Computed values

CaPdCuGa (11-20) surface (R3m), 17.1 Å film by PBEsol -> E_vac − E_F 3.94 eV
BaHfSe3 (110) surface (Cmcm), 10.0 Å film by HISS+SOC -> EA 3.44 eV
CaNiAgGe (100) surface (P4/nmm), 5.9 Å film by PBEsol -> surface formation energy 0.89 J/m2
Hf4GeC2Bi (P-6m2) by vdW-DF3-opt1 -> density of states within about 0.4 eV of the Fermi energy 0.423 states/eV per atom
ZrNiAuAl (10-10) surface (P-3m1), 3.7 Å film by HISS+SOC -> E_vac − E_F 3.75 eV
Fe4Pt2Pd2Ni, (100) film, about 11 Å thick (on the ordered crystal's own axes), with Ag for the outermost Pd by PBEsol -> magnetic moment 1.47 μB per atom
NaAlSi (P4/nmm), Ge_Si center, 1 in 8 by MACE-MPA-0 (machine-learned potential) -> ΔE_sub -0.34 eV
RbCO2 (Pbam), neutral He interstitial, 32-atom cell, from the pure elements by TPSS (remark: doubtful: it includes the strain energy of another functional's geometry) -> formation energy E_f 0.53 eV
SrCaMgPSb (Cc), neutral Mg_Sr center, 30-atom cell by CAM-B3LYP -> calculated largest eigenvalue gap in the neighborhood of the Fermi level 4.188 eV, calculated HOMO-LUMO energy gap ΔE_HL 4.188 eV
Ti5Co2 (C2/c), neutral Co_i center, 28-atom cell, Co-rich by PBEsol (remark: doubtful: it relaxed to a cell whose proportions differ from the given one's by over 8%) -> formation energy E_f 0.00 eV
Ba2CaNbO6 (010) surface (C2/m), 11.9 Å film by PBEsol -> E_vac − E_F 5.54 eV
Ni5Al (Cmmm), Zn_Al center, 1 in 6 by r²SCAN (remark: doubtful: it includes the strain energy of another functional's geometry) -> ΔE_sub 1.25 eV